Simulation summary

Task: estimate the LDA (VWN) result for HfZr3 (space group Pm-3m).
Answer: near-Fermi-level density of states (DOS, window half-width ≈ 0.2 eV) 1.409 states/eV per atom and ⟨vF⟩ 4.658 10⁵ m/s